First-principles data

| compound | case | method | remark | ⁶⁹Ga quadrupolar coupling constant CQ [MHz] | net unpaired spin inside the atomic Voronoi polyhedron [electrons] |
|---|---|---|---|---|---|
| wurtzite gallium(III) nitride | Li-on-Ga substitution, charge +1, spin 3/2, about Cs symmetry, nucleus: Ga with 4 N at 1.93 to 1.96 Å, 1.96 Å from the atom with the most spin, mean of 2 alike | r²SCAN on HSE06 geometries | a lower, rearranged state exists; the ground state is unsure | 10.6 | -0.005 |